r2SCAN meta-GGA run on Ni5Ge (Cmmm) finished: Ni 3d orbital occupancy per atom = 8.8, EF-referenced center of mass of the occupied Ni 3d partial DOS = -2.18 eV, Ge 4s orbital occupancy per atom = 1.5, EF-referenced center of mass of the occupied Ge 4s partial DOS = -10.05 eV, Ge 4p orbital occupancy per atom = 3.1, EF-referenced center of mass of the occupied Ge 4p partial DOS = -5.06 eV
r2SCAN meta-GGA run on Hf4GaSb (P4/mcc) finished: Sb 5s orbital occupancy per atom = 1.4, EF-referenced center of mass of the occupied Sb 5s partial DOS = -10.79 eV, Sb 5p orbital occupancy per atom = 3.5, EF-referenced center of mass of the occupied Sb 5p partial DOS = -4.42 eV
r2SCAN meta-GGA run on Sc3RuPt2Ge3 (Amm2) finished: Ge 4s orbital occupancy per atom = 1.4, EF-referenced center of mass of the occupied Ge 4s partial DOS = -9.50 eV, Ge 4p orbital occupancy per atom = 3.1, EF-referenced center of mass of the occupied Ge 4p partial DOS = -3.52 eV
r2SCAN meta-GGA run on Li2BiPaO6 (R-3) finished: Pa 5f orbital occupancy per atom = 1.5, centroid of the occupied Pa 5f PDOS (E_VBM = 0) = -1.61 eV, O 2p orbital occupancy per atom = 4.8, centroid of the occupied O 2p PDOS (E_VBM = 0) = -1.84 eV
r2SCAN meta-GGA run on Ba2Au3In2 (C2/m) finished: In 5p orbital occupancy per atom = 2.3, EF-referenced center of mass of the occupied In 5p partial DOS = -2.68 eV
r2SCAN meta-GGA run on YPtZn2Al (Imm2) finished: Y 4d orbital occupancy per atom = 2.2, EF-referenced center of mass of the occupied Y 4d partial DOS = -2.51 eV, Pt 5d orbital occupancy per atom = 9.1, EF-referenced center of mass of the occupied Pt 5d partial DOS = -3.74 eV, Zn 3d orbital occupancy per atom = 9.9, EF-referenced center of mass of the occupied Zn 3d partial DOS = -7.54 eV
r2SCAN meta-GGA run on Hf2O (Pnnm) finished: Hf 5d orbital occupancy per atom = 2.8, EF-referenced center of mass of the occupied Hf 5d partial DOS = -2.36 eV, O 2p orbital occupancy per atom = 4.8, EF-referenced center of mass of the occupied O 2p partial DOS = -7.44 eV
r2SCAN meta-GGA run on Pd12Au3Sn (P4/mmm) finished: Pd 4d orbital occupancy per atom = 9.3, EF-referenced center of mass of the occupied Pd 4d partial DOS = -2.36 eV, Au 5d orbital occupancy per atom = 9.7, EF-referenced center of mass of the occupied Au 5d partial DOS = -3.99 eV, Sn 5s orbital occupancy per atom = 1.3, EF-referenced center of mass of the occupied Sn 5s partial DOS = -8.17 eV
r2SCAN meta-GGA run on Ba3MgGa3 (P63/mmc) finished: Ba 5p orbital occupancy per atom = 6.0, EF-referenced center of mass of the occupied Ba 5p partial DOS = -13.93 eV, Ga 4s orbital occupancy per atom = 1.4, EF-referenced center of mass of the occupied Ga 4s partial DOS = -5.71 eV, Ga 4p orbital occupancy per atom = 2.9, EF-referenced center of mass of the occupied Ga 4p partial DOS = -1.47 eV
r²SCAN+rVV10 run on Ag3Pd3Te8 (R-3m) finished: Ag 4d orbital occupancy per atom = 9.8, EF-referenced center of mass of the occupied Ag 4d partial DOS = -4.84 eV, Pd 4d orbital occupancy per atom = 9.1, EF-referenced center of mass of the occupied Pd 4d partial DOS = -3.92 eV, Te 5s orbital occupancy per atom = 1.9, EF-referenced center of mass of the occupied Te 5s partial DOS = -11.68 eV
r2SCAN meta-GGA run on LaPt4Zn2Al (R-3m) finished: La 5d orbital occupancy per atom = 2.2, EF-referenced center of mass of the occupied La 5d partial DOS = -2.37 eV, La 4f orbital occupancy per atom = 0.2, EF-referenced center of mass of the occupied La 4f partial DOS = -1.85 eV, Pt 5d orbital occupancy per atom = 9.2, EF-referenced center of mass of the occupied Pt 5d partial DOS = -3.38 eV
r²SCAN+U run on ErVO3 (Pnma) finished: Er 5d orbital occupancy per atom = 1.2, centroid of the occupied Er 5d PDOS (E_VBM = 0) = -4.79 eV, V 3d orbital occupancy per atom = 3.1, centroid of the occupied V 3d PDOS (E_VBM = 0) = -2.50 eV, O 2p orbital occupancy per atom = 5.0, centroid of the occupied O 2p PDOS (E_VBM = 0) = -4.22 eV